Compound	Space group	Functional	Mean atomic volume [Å^3/atom]
SrGa2	P6/mmm, hexagonal	DFT (PBE)	26.3